Calculated properties

Compound; Case; Functional; Remark; Reaction energy of the ligand's uptake [eV]
fluorinated monoclinic HfO2(-111), with 18.3 F per nm²; "reaction Hf* + DME(g) → Hf(DME)* (DME = 1,2-dimethoxyethane) at a top Hf atom (originally bonded to 6 F; already out on the surface, 6.3 Å from its lattice site), in a rebuilt form of the surface, 1.31 nm² cell"; ωB97M-V//r²SCAN+rVV10; "not checked against measurements; includes a rearrangement of the surface; the surface has many rebuilt forms, and lower ones may exist; the surface is metastable, as it has a lower form"; -2.65
CaF2 surface with (111) orientation; reaction CaI* + F* + SiI4(g) → CaI2* + SiFI3(g) at a top Ca atom (originally bonded to 7 F), 1.52 nm² cell; HSE06-D3(BJ)//r²SCAN+rVV10; "not checked against measurements; a state may be metastable"; -0.65
fluorinated β-Ga2O3(010), with 11.6 F per nm²; reaction Ga(CF3COO)* + F* + CF3COOH(g) → Ga(CF3COO)2* + HF(g) at a top Ga atom (originally bonded to 3 F and 2 O), 1.37 nm² cell; HSE06-D3(BJ)//r²SCAN+rVV10; "not checked against measurements; the surface is metastable, as it has a lower form"; -0.38
InF3(01-12); reaction In(acnac)2* + F* + Hacnac(g) → In(acnac)3* + HF(g) (acnac = 4-iminopent-2-en-2-olate) at a top In atom (originally bonded to 6 F), 1.17 nm² cell; HSE06-D3(BJ)//r²SCAN+rVV10; "not checked against measurements; a state may be metastable; crowded by its periodic images"; 0.56
HfF4(100) carrying one additional HfF4 formula unit; reaction HfI* + F* + HI(g) → HfI2* + HF(g) at the added Hf atom (originally bonded to 6 F), 1.52 nm² cell; HSE06-D3(BJ)//r²SCAN+rVV10; not checked against measurements; 0.22
F-terminated α-Al2O3(0001) (10.2 F/nm²); reaction AlBr2* + F* + HBr(g) → AlBr3* + HF(g) at a top Al atom (originally bonded to 3 F and 3 O), in a rebuilt form of the surface, 1.37 nm² cell; rev-vdW-DF2//r²SCAN+rVV10; "not checked against measurements; a state may be metastable; the surface has many rebuilt forms, and lower ones may exist"; 0.64
GaF3(01-12) carrying one additional GaF3 formula unit; reaction Ga(OCH3)* + F* + CH3OH(g) → Ga(OCH3)2* + HF(g) at the added Ga atom (originally bonded to 6 F), 2.01 nm² cell; ωB97M-V//r²SCAN+rVV10; "not checked against measurements; a state may be metastable"; -0.23
amorphous form of ZrF4; reaction Zr(NMe2)* + F* + HNMe2(g) → Zr(NMe2)2* + HF(g) at a top Zr atom (originally bonded to 6 F), 1.39 nm² cell; rev-vdW-DF2//r²SCAN+rVV10; "not checked against measurements; a state may be metastable; one site of one small amorphous model"; 1.14
CoF2 surface with (110) orientation; reaction Co* + F* + Sn(acac)2(g) → Co(acac)* + SnF(acac)(g) at a top Co atom (originally bonded to 5 F), 1.25 nm² cell; rev-vdW-DF2//r²SCAN+rVV10; "not checked against measurements; its electronic state is in doubt"; -0.89
α-AlF3(01-12) at its sixfold site; reaction Al(SCH3)* + F* + CH3SH(g) → Al(SCH3)2* + HF(g) at a top Al atom (originally bonded to 6 F), 1.92 nm² cell; HSE06-D3(BJ)//r²SCAN+rVV10; not checked against measurements; 0.51
HfF4(-111); reaction Hf* + F* + Hhfac(g) → Hf(hfac)* + HF(g) at a top Hf atom (originally bonded to 6 F), 1.78 nm² cell; HSE06-D3(BJ)//r²SCAN+rVV10; not checked against measurements; -0.47
β-Si3N4(0001) at a coverage of 6.0 F nm⁻² plus 6.0 NH nm⁻²; reaction Si* + F* + HBr(g) → SiBr* + HF(g) at a top Si atom (originally bonded to 3 N and 1 F), 1.50 nm² cell; RPBE//r²SCAN+rVV10; not checked against measurements; 0.79
SnF4(001); reaction Sn* + F* + Hacnac(g) → Sn(acnac)* + HF(g) (acnac = 4-iminopent-2-en-2-olate) at a top Sn atom (originally bonded to 6 F), 1.65 nm² cell; RPBE//r²SCAN+rVV10; not checked against measurements; -0.03
adatom on Ni(111); reaction Ni(PF3)2* + PF3(g) → Ni(PF3)3* at the added Ni atom (originally bonded to 3 Ni), 1.30 nm² cell; r²SCAN+rVV10; "not checked against measurements; a state may be metastable"; -1.62
ScF3(100) at its fivefold site; reaction Sc* + F* + CH3SH(g) → Sc(SCH3)* + HF(g) at a top Sc atom (originally bonded to 5 F), 1.62 nm² cell; ωB97M-V//r²SCAN+rVV10; "not checked against measurements; includes a rearrangement of the surface"; 0.54
rutile SnO2(110) fluorinated to a coverage of 9.3 F atoms/nm²; reaction Sn(OCH3)* + F* + Si(CH3)3(OCH3)(g) → Sn(OCH3)2* + SiF(CH3)3(g) at a top Sn atom (originally bonded to 5 O and 1 F), 1.29 nm² cell; r²SCAN+rVV10; "not checked against measurements; a state may be metastable; sensitive to the slab's thickness"; 1.14
β-PbF2(111); reaction PbI* + F* + HI(g) → PbI2* + HF(g) at a top Pb atom (originally bonded to 7 F), 1.35 nm² cell; RPBE//r²SCAN+rVV10; "not checked against measurements; may include a rearrangement of the surface"; -0.34
SrF2 surface with (111) orientation; reaction Sr(HCOO)* + F* + HCOOH(g) → Sr(HCOO)2* + HF(g) at a top Sr atom (originally bonded to 7 F), 1.29 nm² cell; rev-vdW-DF2//r²SCAN+rVV10; not checked against measurements; 0.19
fluorinated anatase TiO2(101), with 10.3 F per nm²; reaction TiH2* + F* + SiH4(g) → TiH3* + SiH3F(g) at a top Ti atom (originally bonded to 4 O and 2 F), 1.16 nm² cell; HSE06-D3(BJ)//r²SCAN+rVV10; "not checked against measurements; a state may be metastable"; 1.55
CoCl2(10-14) carrying one additional CoCl2 formula unit; reaction Co* + N2H4(g) → Co(N2H4)* at the added Co atom (originally bonded to 4 Cl), 1.49 nm² cell; r²SCAN+rVV10; not checked against measurements; -2.14
clean hexagonal La2O3(0001) surface; reaction La* + Htfac(g) → La(tfac)* + H* (on O) (tfac = trifluoroacetylacetonate) at a top La atom (originally bonded to 6 O), 1.20 nm² cell; RPBE//r²SCAN+rVV10; not checked against measurements; -0.64
MgCl2 surface with (10-14) orientation; reaction Mg* + Cl* + Hdmae(g) → Mg(dmae)* + HCl(g) (dmae = 2-dimethylaminoethoxide) at a top Mg atom (originally bonded to 5 Cl), 1.56 nm² cell; ωB97M-V//r²SCAN+rVV10; not checked against measurements; -0.78
Cl-covered GaN(0001) having three Cl atoms for each four uppermost Ga; reaction GaI* + Cl* + HI(g) → GaI2* + HCl(g) at a top Ga atom (originally bonded to 3 N and 2 Cl), 1.05 nm² cell; ωB97M-V//r²SCAN+rVV10; "not checked against measurements; a state may be metastable; the polar slab has an unscreened field"; 3.45
CuI surface with (110) orientation; reaction Cu* + PMe3(g) → Cu(PMe3)* at a top Cu atom (originally bonded to 3 I), 1.52 nm² cell; RPBE//r²SCAN+rVV10; "not checked against measurements; includes a rearrangement of the surface"; -0.49
CuCl2(001); reaction Cu* + Cl* + Htfac(g) → Cu(tfac)* + HCl(g) (tfac = trifluoroacetylacetonate) at a top Cu atom (originally bonded to 4 Cl), 1.67 nm² cell; rev-vdW-DF2//r²SCAN+rVV10; "not checked against measurements; a lower magnetic state may exist; its electronic state is in doubt"; 1.19
MgF2(110); reaction Mg(THF)* + THF(g) → Mg(THF)2* at a top Mg atom (originally bonded to 5 F), 1.58 nm² cell; rev-vdW-DF2//r²SCAN+rVV10; "not checked against measurements; a state may be metastable"; 0.23
clean bixbyite Y2O3(111); reaction Y(SCH3)* + CH3SH(g) → Y(SCH3)2* + H* (on O) at a top Y atom (originally bonded to 5 O), 1.94 nm² cell; ωB97M-V//r²SCAN+rVV10; "not checked against measurements; a state may be metastable"; -1.24
(110) face of alpha-PdCl2; reaction Pd* + DME(g) → Pd(DME)* (DME = 1,2-dimethoxyethane) at a top Pd atom (originally bonded to 4 Cl), 1.55 nm² cell; RPBE//r²SCAN+rVV10; "not checked against measurements; a state may be metastable"; 1.17
ZnF2(110) carrying one additional ZnF2 formula unit; reaction Zn* + F* + HCOOH(g) → Zn(HCOO)* + HF(g) at the added Zn atom (originally bonded to 5 F), 1.65 nm² cell; r²SCAN+rVV10; not checked against measurements; -0.61
clean rutile GeO2(110) surface; reaction Ge(acac)* + Hacac(g) → Ge(acac)2* + H* (on O) at a top Ge atom (originally bonded to 5 O), 1.43 nm² cell; rev-vdW-DF2//r²SCAN+rVV10; "not checked against measurements; a state may be metastable; sensitive to the slab's thickness"; 0.08